Calculated properties

According to r2SCAN meta-GGA, ordered Ba0.25Ca0.75ZnGe in C2/m, monoclinic (-1.6% [001] uniaxial strain) has a lowest q = 0 optical phonon frequency ν_opt (minus sign if imaginary) of 60.87 1/cm.

According to HSE06 hybrid DFT, Mn2Co3Al in Cmmm, orthorhombic (remark: doubtful) has a lowest q = 0 optical phonon frequency ν_opt (minus sign if imaginary) of 59.11 1/cm.

At the MACE-MPA-0 (machine-learned potential) level, Ir2InPb in P4/mmm (on the lattice of Ir2InGa) shows a lowest q = 0 optical phonon frequency ν_opt (minus sign if imaginary) of 103.9 1/cm.

At the r2SCAN meta-GGA level, Ta2CrMn2Co in C2/m shows a lowest q = 0 optical phonon frequency ν_opt (minus sign if imaginary) of 117.1 1/cm.

According to MACE-MPA-0 (machine-learned potential), Hg3ZnSe4 in R3m (+1% biaxial strain in the (11-20) plane) has a lowest q = 0 optical phonon frequency ν_opt (minus sign if imaginary) of 19.83 1/cm.

At the r2SCAN meta-GGA level, ordered In0.25Ga0.75P0.75Sb0.25 in P3m1, trigonal ((11-20) biaxial strain, ε∥ = +1.6%, ε⊥ = 0) shows a lowest q = 0 optical phonon frequency ν_opt (minus sign if imaginary) of 46.32 1/cm.

At the MACE-MPA-0 (machine-learned potential) level, Ti2V3Fe in R-3m (remark: doubtful: it relaxed to a cell whose proportions differ from the given one's by over 8%) shows a lowest q = 0 optical phonon frequency ν_opt (minus sign if imaginary) of 112.0 1/cm.

At the CHGNet 0.3.0 (machine-learned potential) level, Ru2Co2Ni in P2/m, monoclinic (biaxial ε∥ = -1%, (001) plane) shows a lowest q = 0 optical phonon frequency ν_opt (minus sign if imaginary) of -42.39 1/cm.